Computed values

Within r2SCAN, ordered Cd₀.₂₅Zn₀.₇₅Se₀.₂₅Te₀.₇₅ [P3m1] is found to have a mean electron effective mass of 0.13 m_e.
Zn₆S₃SeTe₂ [P3m1] was studied in PBEsol, where its mean electron effective mass equals 0.12 m_e.
ordered In₀.₅GaAl₀.₅O₃ [R3] (+1.5% axial strain along [0001] at fixed cross-section) was studied in PBEsol, where its mean electron effective mass equals 0.24 m_e.
Within PBE, a sheet of BiSb5Te9 is found to have a mean electron effective mass of 0.09 m_e.
LaTlSSe [R3m] was studied in PBE, where its mean electron effective mass equals 0.83 m_e.
Within SCAN, Ti₃N₂O₃ [Cmc2₁] is found to have a mean electron effective mass of 1.47 m_e.
An isolated sheet of PbHgSe₂ (in-plane strain: +0.75%, biaxial) was studied in GLLB-SC, where its mean electron effective mass equals 0.06 m_e.
Within PBE, Na₂CoSnO₄ [C2/m] (-2% isotropic strain within the (001) plane) (remark: doubtful) is found to have a mean electron effective mass of 2.19 m_e.
Within PBE+D3, MgZnBr4 [Cmmm] is found to have a mean electron effective mass of 0.24 m_e.
Within AM05, ordered In₀.₆Ga₀.₂Al₀.₂P [Imm2] (sheared by +1.8% between the [100] and [010] axes) is found to have a mean electron effective mass of 0.12 m_e.
K₂CuAsCl₆ [Fm3̄m] was studied in PBEsol, where its mean electron effective mass equals 0.34 m_e.
An isolated sheet of antimony selenide (ε = +4% along the shortest lattice translation, zero transverse strain) was studied in PBEsol, where its mean electron effective mass equals 0.11 m_e.